DFT results

the aqueous half-reaction [Ru(NH3)5(H2O)]³⁺ + e⁻ ⇌ [Ru(NH3)5(H2O)]²⁺ was studied in PBE0-D3(BJ)/SMD//B3LYP-D4 with no outer waters and a literature proton hydration energy (remark: the same calculation in ωB97M-V/SMD missed its lab check; the method's mean absolute error on like measurements is 0.38 V), where its standard electrode potential vs SHE equals 0.15 V.

the aqueous half-reaction [VOF3(OH)(H2O)]⁻ + H⁺ + e⁻ ⇌ [VOF3(H2O)]⁻ + H2O was studied in LC-ωPBE-D3(BJ)/SMD//B3LYP-D4 with no outer waters (remark: the same calculation in ωB97M-V/SMD missed its lab check; the method's mean absolute error on like measurements is 0.44 V), where its standard electrode potential vs SHE equals 1.27 V.

the aqueous half-reaction [Fe(C3H2O4)(H2O)4]⁺ + e⁻ ⇌ [Fe(C3H2O4)(H2O)4] (ligand, in any protonation state: malonate) was studied in PBE0-D3(BJ)/SMD//B3LYP-D4 with 12 explicit outer waters (remark: the method's mean absolute error on like measurements is 0.19 V), where its standard electrode potential vs SHE equals 0.47 V.

Within ωB97M-V/C-PCM//B3LYP-D4 with no outer waters and a literature proton hydration energy, the aqueous half-reaction [Co(NH3)2(H2O)4]³⁺ + e⁻ ⇌ [Co(NH3)2(H2O)4]²⁺ (remark: the same calculation in ωB97M-V/SMD missed its lab check) is found to have a standard electrode potential vs SHE of 2.61 V.

the aqueous half-reaction [RuO4]⁻ + H2O + e⁻ ⇌ [RuO3(OH)2]²⁻ was studied in ωB97M-V/C-PCM//B3LYP-D4 with no outer waters and a literature proton hydration energy (remark: the same calculation in ωB97M-V/SMD missed its lab check), where its standard electrode potential vs SHE equals 0.31 V.

the aqueous half-reaction [Fe(H2O)6]³⁺ + e⁻ ⇌ [Fe(H2O)6]²⁺ was studied in r²SCAN-D4/SMD//B3LYP-D4 with 12 explicit outer waters (remark: the method's mean absolute error on like measurements is 0.30 V), where its standard electrode potential vs SHE equals 0.36 V.

Within ωB97M-V/C-PCM//B3LYP-D4 with no outer waters and a literature proton hydration energy, the aqueous half-reaction [Fe(NH3)2(H2O)4]³⁺ + e⁻ ⇌ [Fe(NH3)2(H2O)4]²⁺ (remark: the same calculation in ωB97M-V/SMD missed its lab check) is found to have a standard electrode potential vs SHE of 2.12 V.

the aqueous half-reaction [Au(C2O4)(OH)(H2O)] + 2 e⁻ ⇌ [Au(C2O4)(OH)]²⁻ + H2O (ligand, in any protonation state: oxalate) was studied in LC-ωPBE-D3(BJ)/SMD//B3LYP-D4 with no outer waters and a literature proton hydration energy (remark: the same calculation in ωB97M-V/SMD missed its lab check; the method's mean absolute error on like measurements is 0.44 V), where its standard electrode potential vs SHE equals 0.90 V.

Within ωB97M-V/SMD//B3LYP-D4 with no outer waters and a literature proton hydration energy, the aqueous half-reaction [Mn(NH3)2(H2O)4]³⁺ + e⁻ ⇌ [Mn(NH3)2(H2O)4]²⁺ (remark: this method missed its lab check; the method's mean absolute error on like measurements is 0.49 V) is found to have a standard electrode potential vs SHE of 1.93 V.

Within PBE0-D3(BJ)/SMD//B3LYP-D4 with 12 explicit outer waters, the aqueous half-reaction [Ni(OH)(H2O)5]²⁺ + e⁻ ⇌ [Ni(OH)(H2O)5]⁺ (remark: the method's mean absolute error on like measurements is 0.19 V; a ligand is largely a radical, so the oxidation state is only formal) is found to have a standard electrode potential vs SHE of 2.25 V.

the aqueous half-reaction [Mn(OH)(H2O)5]²⁺ + H⁺ + e⁻ ⇌ [Mn(H2O)6]²⁺ was studied in PBE0-D3(BJ)/SMD//B3LYP-D4 with 12 explicit outer waters (remark: the method's mean absolute error on like measurements is 0.19 V; a structure keeps a stray imaginary mode), where its standard electrode potential vs SHE equals 1.36 V.

the aqueous half-reaction [Cu(H2NSO3)(H2O)5]⁺ + e⁻ ⇌ [Cu(H2NSO3)(H2O)3] + 2 H2O (ligand, in any protonation state: sulfamate) was studied in ωB97M-V/SMD//B3LYP-D4 with 12 explicit outer waters (remark: the method's mean absolute error on like measurements is 0.19 V), where its standard electrode potential vs SHE equals 0.35 V.

Within ωB97M-V/SMD//B3LYP-D4 with 12 explicit outer waters, the aqueous half-reaction [MoO3Cl]⁻ + 2 H2O + H⁺ + e⁻ ⇌ [MoOCl(OH)3(H2O)]⁻ (remark: the method's mean absolute error on like measurements is 0.19 V) is found to have a standard electrode potential vs SHE of 0.44 V.

Within PBE0-D3(BJ)/SMD//B3LYP-D4 with 12 explicit outer waters, the aqueous half-reaction [RuF(H2O)5]³⁺ + e⁻ ⇌ [RuF(H2O)5]²⁺ (remark: the method's mean absolute error on like measurements is 0.19 V) is found to have a standard electrode potential vs SHE of 1.21 V.

the aqueous half-reaction [MoO2Cl2(H2O)2] + e⁻ ⇌ [MoOCl2(OH)2(H2O)]⁻ was studied in PBE0-D3(BJ)/SMD//B3LYP-D4 with no outer waters and a literature proton hydration energy (remark: the same calculation in ωB97M-V/SMD missed its lab check; the method's mean absolute error on like measurements is 0.38 V), where its standard electrode potential vs SHE equals 0.32 V.

Within ωB97M-V/SMD//B3LYP-D4 with 12 explicit outer waters, the aqueous half-reaction [Mn(OH)(H2O)5]²⁺ + e⁻ ⇌ [Mn(OH)(H2O)5]⁺ (remark: the method's mean absolute error on like measurements is 0.19 V; a structure keeps a stray imaginary mode) is found to have a standard electrode potential vs SHE of 1.03 V.

Within PBE0-D3(BJ)/SMD//B3LYP-D4 with 12 explicit outer waters, [Fe(OH)₂(H₂O)₄]⁺ + H⁺ + e⁻ = [Fe(OH)(H₂O)₅]⁺ (aqueous) (remark: the method's mean absolute error on like measurements is 0.19 V) is found to have a standard electrode potential vs SHE of 0.78 V.

the aqueous half-reaction [MoO3Cl2(H2O)]²⁻ + H⁺ + e⁻ ⇌ [MoO2Cl2(OH)]²⁻ + H2O was studied in LC-ωPBE-D3(BJ)/SMD//B3LYP-D4 with no outer waters (remark: the same calculation in ωB97M-V/SMD missed its lab check; the method's mean absolute error on like measurements is 0.44 V), where its standard electrode potential vs SHE equals 0.36 V.

the aqueous half-reaction [VO2Cl2]⁻ + H2O + H⁺ + e⁻ ⇌ [VOCl2(OH)(H2O)]⁻ was studied in PBE0-D3(BJ)/SMD//B3LYP-D4 with 12 explicit outer waters (remark: the method's mean absolute error on like measurements is 0.19 V), where its standard electrode potential vs SHE equals 0.93 V.

the aqueous half-reaction [Pt(OH)2(H2O)4]²⁺ + 2 H⁺ + 2 e⁻ ⇌ [Pt(H2O)4]²⁺ + 2 H2O was studied in ωB97M-V/SMD//B3LYP-D4 with 12 explicit outer waters (remark: the method's mean absolute error on like measurements is 0.19 V), where its standard electrode potential vs SHE equals 1.05 V.

the aqueous half-reaction [CuF(H2O)5]⁺ + e⁻ ⇌ [CuF(H2O)3] + 2 H2O was studied in r²SCAN-D4/SMD//B3LYP-D4 with 12 explicit outer waters (remark: the method's mean absolute error on like measurements is 0.30 V), where its standard electrode potential vs SHE equals -0.10 V.

the aqueous half-reaction [MoO2Cl2(OH)(H2O)]⁻ + e⁻ ⇌ [MoO2Cl2(OH)]²⁻ + H2O was studied in ωB97M-V/SMD//B3LYP-D4 with 12 explicit outer waters (remark: the method's mean absolute error on like measurements is 0.19 V), where its standard electrode potential vs SHE equals 0.00 V.

the aqueous half-reaction [MoO2F3(OH)]²⁻ + e⁻ ⇌ [MoO2F3(OH)]³⁻ was studied in ωB97M-V/C-PCM//B3LYP-D4 with no outer waters and a literature proton hydration energy (remark: the same calculation in ωB97M-V/SMD missed its lab check), where its standard electrode potential vs SHE equals -1.48 V.

the aqueous half-reaction [MnF(H2O)5]²⁺ + e⁻ ⇌ [MnF(H2O)5]⁺ was studied in ωB97M-V/C-PCM//B3LYP-D4 with no outer waters and a literature proton hydration energy (remark: the same calculation in ωB97M-V/SMD missed its lab check), where its standard electrode potential vs SHE equals 2.10 V.

Within r²SCAN-D4/SMD//B3LYP-D4 with 12 explicit outer waters, the aqueous half-reaction [Cu(C6H5O7)(H2O)3]⁻ + e⁻ ⇌ [Cu(C6H5O7)(H2O)]²⁻ + 2 H2O (ligand, in any protonation state: citrate) (remark: the method's mean absolute error on like measurements is 0.30 V) is found to have a standard electrode potential vs SHE of -0.51 V.

the aqueous half-reaction [MnCl3(H2O)3] + e⁻ ⇌ [MnCl3(H2O)2]⁻ + H2O was studied in ωB97M-V/SMD//B3LYP-D4 with 12 explicit outer waters (remark: the method's mean absolute error on like measurements is 0.19 V), where its standard electrode potential vs SHE equals 1.41 V.

Within ωB97M-V/C-PCM//B3LYP-D4 with no outer waters and a literature proton hydration energy, the aqueous half-reaction [Fe(NH3)5(H2O)]³⁺ + e⁻ ⇌ [Fe(NH3)5(H2O)]²⁺ (remark: the same calculation in ωB97M-V/SMD missed its lab check) is found to have a standard electrode potential vs SHE of 1.58 V.

Within r²SCAN-D4/SMD//B3LYP-D4 with 12 explicit outer waters, [V(OH)₂(H₂O)₄]⁺ + H⁺ + e⁻ = [V(OH)(H₂O)₅]⁺ (aqueous) (remark: the method's mean absolute error on like measurements is 0.30 V) is found to have a standard electrode potential vs SHE of -0.59 V.

Within ωB97M-V/SMD//B3LYP-D4 with no outer waters and a literature proton hydration energy, the aqueous half-reaction [MoOCl2(H2O)3] + e⁻ ⇌ [MoCl2(OH)2(H2O)2]⁻ (remark: this method missed its lab check; the method's mean absolute error on like measurements is 0.49 V) is found to have a standard electrode potential vs SHE of -0.34 V.

Within ωB97M-V/C-PCM//B3LYP-D4 with no outer waters, [Mo(OH)₃(H₂O)₃]⁺ + H⁺ + e⁻ = [Mo(OH)₂(H₂O)₄]⁺ (aqueous) (remark: the same calculation in ωB97M-V/SMD missed its lab check) is found to have a standard electrode potential vs SHE of -0.07 V.

the aqueous half-reaction [Sn(C2O4)(OH)2(H2O)2] + 2 e⁻ ⇌ [Sn(C2O4)(OH)2]²⁻ + 2 H2O (ligand, in any protonation state: oxalate) was studied in ωB97M-V/SMD//B3LYP-D4 with 12 explicit outer waters (remark: the method's mean absolute error on like measurements is 0.19 V), where its standard electrode potential vs SHE equals -0.25 V.

Within r²SCAN-D4/SMD//B3LYP-D4 with no outer waters and a literature proton hydration energy, the aqueous half-reaction [MoCl5(H2O)] + e⁻ ⇌ [MoCl5(H2O)]⁻ (remark: the same calculation in ωB97M-V/SMD missed its lab check; the method's mean absolute error on like measurements is 0.26 V) is found to have a standard electrode potential vs SHE of 1.27 V.